Simulation summary

## La3ZnSi (P-1)
r²SCAN results
calculated band gap: 0.00 eV

## C7H9N3O (P21/c, no. 14)
HSE06 results
calculated band gap: 3.70 eV

## VCrO3 (P1, no. 1)
HSE06 results
calculated band gap: 2.52 eV

## K2NaBiF6 (P21/c)
HSE06 results
calculated band gap: 6.44 eV

## Sr2NbN3 (C2/c)
HSE06 results
calculated band gap: 1.97 eV

## Ba5Si8O21 (C2/c)
HSE06 results
calculated band gap: 6.30 eV

## SrZnSbH (P4/nmm)
HSE06 results
calculated band gap: 0.40 eV

## Ta6Sr3Si4O26 (P-62m, no. 189)
HSE06 results
calculated band gap: 4.75 eV

## Ta4AgS8 (P63/mmc, no. 194)
r²SCAN results
calculated band gap: 0.00 eV

## GaCo2ScC (Cmcm, no. 63)
HSE06 results
calculated band gap: 0.00 eV

## FrAs4O6At (P6/mmm, no. 191)
r2SCAN+rVV10 results
calculated band gap: 2.62 eV

## CrMnGeO6 (P42nm, no. 102)
HSE06 results
calculated band gap: 2.17 eV

## HoTl2KCl6 (R-3, no. 148)
r2SCAN+rVV10 results
remark: 4f levels left out
calculated band gap: 4.43 eV

## InZnNi14 (Amm2, no. 38)
r²SCAN results
calculated band gap: 0.00 eV

## CoIr4 (R-3m)
r²SCAN results
calculated band gap: 0.00 eV

## HgCuCsSe2 (Cmme, no. 67)
HSE06 results
calculated band gap: 2.13 eV

## Co2HfP2 (I4/mmm, no. 139)
r²SCAN results
calculated band gap: 0.00 eV

## silver hollandite (Mn4AgO8)
HSE06 results
calculated band gap: 0.00 eV

## Mn2Si (Immm, no. 71)
r²SCAN results
calculated band gap: 0.00 eV

## ScO2H2Cl (P21/m, no. 11)
HSE06 results
calculated band gap: 5.11 eV

## BaCa2WN4 (Pmn21)
HSE06 results
calculated band gap: 3.56 eV

## PaTh4O10 (I4/m, no. 87)
HSE06 results
calculated band gap: 2.14 eV

## CoCe7Br12 (P1, no. 1)
r2SCAN+rVV10 results
calculated band gap: 0.10 eV

## GaPt2Mg2 (C2/c, no. 15)
r²SCAN results
calculated band gap: 0.00 eV

## Al2Rh4CrSc (P4/mmm, no. 123)
r²SCAN results
calculated band gap: 0.00 eV

## Sr3Cu2Fe2O5S2 (I4/mmm)
HSE06 results
calculated band gap: 2.32 eV

## CoCa2LiN2 (P42/mnm, no. 136)
HSE06 results
calculated band gap: 2.15 eV

## aluminum fluoride oxide (Pmmn, no. 59)
HSE06 results
calculated band gap: 7.72 eV

## NbPdBa2O6 (Fm-3m, no. 225)
HSE06 results
calculated band gap: 0.00 eV

## Rb5TlS4 (Pmmn)
r2SCAN+rVV10 results
calculated band gap: 1.96 eV

## CaFeTiP3O12 (R3c, no. 161)
HSE06 results
calculated band gap: 4.02 eV

## AuZn (I41/amd)
r²SCAN results
calculated band gap: 0.00 eV
measured: AuZn (CsCl type, Pm-3m): band gap 0 eV (a metal, no gap)